Calculated properties

* melt-quenched amorphous InGaZnO₄ (quench rate 3 K/ps), Ga atom (neighbours O at 1.81, 1.83, 1.86 and 1.89 Å; nearest metal Zn at 2.68 Å; 3.72 Å from the defect) at an O vacancy (charge +1; the missing O was bonded to 2 Ga and 1 Zn; nearest metals Ga at 1.8 Å, Zn at 2.0 Å, Ga at 2.6 Å, Ga at 3.0 Å and Zn at 3.5 Å): HSE06 on r2SCAN geometries (remark: not checked against measurements; a learned potential made the glass; this method's Ga and In couplings were 30 to 70% too small in two measured radicals; the isotropic part lacks core polarization; this form is never the stable one in HSE06) a_iso for ⁶⁹Ga 57.0 MHz, ⁶⁹Ga principal hyperfine coupling (smallest in magnitude) 55.1 MHz, intermediate-magnitude principal value of the ⁶⁹Ga hyperfine tensor 55.7 MHz, largest-magnitude principal component of the gallium-69 hyperfine interaction 60.3 MHz
* amorphous Ga₂O₃ (a-Ga₂O₃), Ga atom (neighbours O at 1.91, 1.91, 1.93 and 2.00 Å; nearest metal Ga at 2.92 Å; 1.89 Å from the defect) with the most spin in its sphere at an O vacancy (charge +1; the missing O was bonded to 3 Ga; nearest metals Ga at 1.7 Å, Ga at 1.9 Å, Ga at 2.4 Å, Ga at 3.3 Å and Ga at 3.6 Å): HSE06 on r2SCAN geometries (remark: not checked against measurements; a learned potential made the glass; this method's Ga and In couplings were 30 to 70% too small in two measured radicals; the isotropic part lacks core polarization; this form is never the stable one in HSE06) a_iso for ⁶⁹Ga 1119 MHz, ⁶⁹Ga principal hyperfine coupling (smallest in magnitude) 1082 MHz, intermediate-magnitude principal value of the ⁶⁹Ga hyperfine tensor 1084 MHz, largest-magnitude principal component of the gallium-69 hyperfine interaction 1193 MHz
* amorphous In-Ga-Zn oxide (In:Ga:Zn = 1:4:1), Ga atom (neighbours O at 1.84, 1.84, 1.89 and 2.08 Å; nearest metal Ga at 2.89 Å; 2.14 Å from the defect) at an O vacancy (charge +1; the missing O was bonded to 1 In, 1 Ga and 1 Zn; nearest metals In at 2.0 Å, Ga at 2.1 Å, Zn at 2.2 Å, Ga at 3.3 Å and Ga at 3.7 Å): LAK on r2SCAN geometries (remark: not checked against measurements; a learned potential made the glass; the isotropic part lacks core polarization; this form is never the stable one in HSE06) a_iso for ⁶⁹Ga 141 MHz, ⁶⁹Ga principal hyperfine coupling (smallest in magnitude) 128 MHz, intermediate-magnitude principal value of the ⁶⁹Ga hyperfine tensor 129 MHz, largest-magnitude principal component of the gallium-69 hyperfine interaction 166 MHz
* amorphous Ga-Zn-O with Ga:Zn = 2:1, Ga atom (neighbours O at 1.81, 1.87, 1.99 and 2.02 Å; nearest metal Ga at 3.05 Å; 1.84 Å from the defect) at an O vacancy (charge +1; the missing O was bonded to 3 Ga; nearest metals Ga at 1.8 Å, Ga at 1.8 Å, Ga at 2.6 Å, Ga at 3.5 Å and Ga at 3.5 Å): HSE06 on r2SCAN geometries (remark: not checked against measurements; a learned potential made the glass; this method's Ga and In couplings were 30 to 70% too small in two measured radicals; the isotropic part lacks core polarization; this form is never the stable one in HSE06) a_iso for ⁶⁹Ga 231 MHz, ⁶⁹Ga principal hyperfine coupling (smallest in magnitude) 214 MHz, intermediate-magnitude principal value of the ⁶⁹Ga hyperfine tensor 216 MHz, largest-magnitude principal component of the gallium-69 hyperfine interaction 262 MHz
* amorphous Ga-Zn-O with Ga:Zn = 1:1, Ga atom (neighbours O at 1.81, 1.81, 1.85 and 1.86 Å; nearest metal Zn at 2.86 Å; 4.75 Å from the defect) at an O vacancy (charge +1; the missing O was bonded to 1 Ga and 2 Zn; nearest metals Ga at 1.8 Å, Zn at 2.1 Å, Zn at 2.2 Å, Ga at 2.9 Å and Ga at 3.3 Å): HSE06 on r2SCAN geometries (remark: not checked against measurements; a learned potential made the glass; this method's Ga and In couplings were 30 to 70% too small in two measured radicals; the isotropic part lacks core polarization; this form is never the stable one in HSE06) a_iso for ⁶⁹Ga 99.0 MHz, ⁶⁹Ga principal hyperfine coupling (smallest in magnitude) 93.0 MHz, intermediate-magnitude principal value of the ⁶⁹Ga hyperfine tensor 94.0 MHz, largest-magnitude principal component of the gallium-69 hyperfine interaction 111 MHz
* amorphous Ga-Zn oxide (Ga:Zn = 5:1), Ga atom (neighbours O at 1.79, 1.85, 1.85 and 2.13 Å; nearest metal Ga at 2.82 Å; 2.05 Å from the defect) at an O vacancy (charge +1; the missing O was bonded to 2 Ga and 2 Zn; nearest metals Ga at 2.0 Å, Ga at 2.1 Å, Zn at 2.5 Å, Zn at 2.7 Å and Ga at 3.1 Å): DFT (r2SCAN) (remark: not checked against measurements; a learned potential made the glass; this method's Ga and In couplings were 30 to 70% too small in two measured radicals; the isotropic part lacks core polarization; this form is never the stable one in HSE06) a_iso for ⁶⁹Ga 118 MHz, ⁶⁹Ga principal hyperfine coupling (smallest in magnitude) 116 MHz, intermediate-magnitude principal value of the ⁶⁹Ga hyperfine tensor 116 MHz, largest-magnitude principal component of the gallium-69 hyperfine interaction 123 MHz
* amorphous In-Ga-Zn oxide (In:Ga:Zn = 3:2:1), Ga atom (neighbours O at 1.82, 1.87, 1.88 and 1.90 Å; nearest metal Zn at 2.99 Å; 2.31 Å from the defect) at an O vacancy (charge +1; the missing O was bonded to 2 In and 2 Ga; nearest metals In at 2.1 Å, Ga at 2.3 Å, In at 2.3 Å, Ga at 2.4 Å and In at 3.0 Å): HSE06 on r2SCAN geometries (remark: not checked against measurements; a learned potential made the glass; it may ionize in a larger cell; this method's Ga and In couplings were 30 to 70% too small in two measured radicals; the isotropic part lacks core polarization; this form is never the stable one in HSE06) a_iso for ⁶⁹Ga 104 MHz, ⁶⁹Ga principal hyperfine coupling (smallest in magnitude) 100 MHz, intermediate-magnitude principal value of the ⁶⁹Ga hyperfine tensor 101 MHz, largest-magnitude principal component of the gallium-69 hyperfine interaction 112 MHz